Computed values

Task: estimate the PBEsol result for CaMgTe2Se8 [I-4] (at 8 GPa).
Answer: volume change -11.06 %

Q: What does r²SCAN give for ordered Ge0.25Si0.75O2 [P3] (at 3 gigapascals)?
A: The volume change is -6.776 %.